Computed values

According to GGA-PBE, WMoN<sub>2</sub> (I4mm, No. 107) has a calculated band gap of 0.00 eV.
At the optB88-vdW level, a (0001)-oriented surface of hcp Pb (11.7-Å-thick slab) shows a density of states within about 0.2 eV of the Fermi level of 0.560 states/eV per atom.
At the HSE06@PBE level, a sheet of WMoO6 (Pmn21) (2 layers) shows a calculated band gap of 2.81 eV.
According to PET-OMAD-S (machine-learned potential), a freestanding sheet of Al<sub>4</sub>Ga<sub>2</sub>Te<sub>3</sub>Se<sub>3</sub> (remark: doubtful: the cell and its end members may not have kept one structure) has an energy of mixing from Al2TeSe and Ga2TeSe as such sheets of -9.846 meV/atom.
According to vdW-DF-cx, a freestanding sheet of alpha-MoO<sub>3</sub> (1-layer) has an electron affinity of 6.74 eV. Experiment gives MoO3 (Pnma) an electron affinity of 6.4 eV.
At the GGA-PBEsol level, N substituting for S in LaSO (Cmce) (8.33% N) shows a calculated gap between filled and empty levels of 0.000 eV.
According to HSEsol, a sheet of tetradymite-type Bi2Te2Se (R-3m) (3 layers) has a calculated band gap of 0.80 eV. In experiments on Bi2Te2Se (R-3m), the band gap is 0.3 eV (n-type).
At the GGA-PBE level, rock-salt AgCl (Fm-3m) shows a lattice constant a of 5.612 Å, a density of 5.387 g/cm³, a mean distance to the nearest neighbour of 2.806 Å and a mean distance from Cl to its 6 nearest neighbours of 2.806 Å. When AgCl (Fm-3m) is measured, a = 5.549 Å (chlorargyrite, rock salt, 299 K, X-ray diffraction) and the density is 5.56 g/cm³ (cerargyrite, given as specific gravity).
According to PBE+D4, a (100) film of KAlF4 (about 7 Å thick (on the ordered crystal's own axes), with Cl for the outermost F) has an electron affinity of 2.66 eV.
According to DFT-LDA, a (001)-oriented surface of HfZrO<sub>4</sub> (P2<sub>1</sub>/c, No. 14) (5.4-Å-thick slab) has an electron affinity of 3.65 eV.
At the SevenNet-0 (machine-learned potential) level, MgSn3Ge2Si2N8 (P1) shows an elastic Debye temperature of 406.4 K.
According to LAK, a neutral As vacancy in Al2SbAs (P-4m2) (32-atom cell) has a largest spin moment on one atom of 0.053 μB.
According to PET-MAD-S 1.6 (machine-learned potential), a (11-20)-oriented surface of In<sub>2</sub>Bi (P-6m2, No. 187) (8.1-Å-thick slab) has a surface energy of 0.27 J/m².
According to RPBE, TaMo<sub>2</sub> (Fmmm, No. 69) has a density of states within about 0.2 eV of the Fermi level of 0.505 states/eV per atom and a mean Fermi velocity of 7.849 10⁵ m/s.
According to PET-OMat-S (machine-learned potential), a neutral vacancy on the N sublattice (VN) in ZrN (P6<sub>3</sub>/mmc, No. 194) (N-rich case, periodic cell with 36 atoms) has a defect formation energy of 3.43 eV.
At the GGA-PBEsol level, a (010)-oriented surface of CdZnO<sub>2</sub> (Pmn2<sub>1</sub>, No. 31) (18.3-Å-thick slab) shows a surface energy of 2.14 J/m².
According to GGA-PBEsol, a (110)-oriented surface of sphalerite ZnSe (13.9-Å-thick slab) has a mean distance to the nearest neighbour of 2.410 Å, a distance between the film's outermost nuclei of 12.31 Å and a shortest distance between two atoms of 2.377 Å.
According to HSE06@PBE, a (010)-oriented surface of Li<sub>2</sub>GaAlO<sub>4</sub> (C2/m, No. 12) (5.7-Å-thick slab) has a calculated smallest direct gap of 4.733 eV.
According to r2SCAN+rVV10, Al<sub>2</sub>B<sub>4</sub>PN<sub>5</sub> (C222, No. 21) has a calculated band gap of 2.48 eV.
At the DFT-LDA level, a neutral Se-on-Te antisite in WMoSe3Te (P3m1) (24-atom cell, from the pure elements) (remark: doubtful: it includes the strain energy of another functional's geometry) shows a defect formation energy of -0.72 eV.
At the DFT-LDA level, Ga6As3PN2 (P1) shows an energy of mixing from Ga3P2N and Ga3As2N in the Cmc21 structure of 2.574 meV/atom.
At the r²SCAN level, a neutral vacancy on the Sn sublattice (VSn) (site 3 of 4) in Sn<sub>2</sub>GeSi<sub>5</sub> (Cm, No. 8) (48-atom cell, chemical potentials of the pure elements) (remark: doubtful: it includes the strain energy of another functional's geometry) shows a defect formation energy of 2.88 eV.
At the GGA-PBEsol level, In<sub>4</sub>GaP<sub>4</sub>As (Cm, No. 8) shows a mean electron mass of 0.04 electron masses.
According to optB88-vdW, NiPtGeSi (Pm, No. 6) has an energy of formation of -0.39 eV per atom.
At the r²SCAN level, a (110)-oriented surface of α-Sn (Fd-3m, No. 227) (14.1 Å slab, dangling bonds saturated with H) (remark: doubtful: it includes the strain energy of another functional's geometry) shows a surface energy relative to the bulk and H2 molecules of 0.490 J/m².
At the GGA-PBE level, AgLiCl<sub>2</sub> (R-3m, No. 166) (remark: doubtful: it includes the strain energy of another functional's geometry) shows an energy of formation of -1.12 eV per atom.
According to r2SCAN+D3(BJ)-ATM, a neutral As-on-Sb antisite (AsSb) (site 3 of 5) in Ga<sub>3</sub>Al<sub>3</sub>AsSb<sub>5</sub> (P1, No. 1) (24-atom cell, chemical potentials of the pure elements) has a defect formation energy of -0.55 eV.
At the GGA-PBE level, a neutral vacancy on the Hg sublattice (VHg) (site 3 of 3) in HgZnS<sub>2</sub> (P3m1, No. 156) (36-atom cell, chemical potentials of the pure elements) shows a defect formation energy of 2.18 eV.
According to GGA-PBE, the (100) surface of Ag3Cl2Br (Immm) (6.0 Å film) has a surface energy of 0.29 J/m².
According to PET-OMat-S (machine-learned potential), Sc3Ga2N5 (C2/m) has a shear modulus (Hill average) of 115.8 GPa, a Young's modulus (Hill average) of 289.6 GPa, a Poisson's ratio (Hill average) of 0.251, a longitudinal speed of sound in a polycrystal of 8.163 km/s, a transverse speed of sound in a polycrystal of 4.706 km/s and an elastic Debye temperature of 700.8 K.
According to MACE-MPA-0 (machine-learned potential), ZnCdIn4S8 (F-43m) has a bulk modulus of 67 GPa.
According to r²SCAN, HfZr<sub>3</sub>O<sub>8</sub> (I-42m, No. 121) has a lattice constant a of 5.081 Å, a lattice constant c of 10.43 Å, a density of 7.157 g/cm³ and a mean distance to the nearest neighbour of 2.064 Å.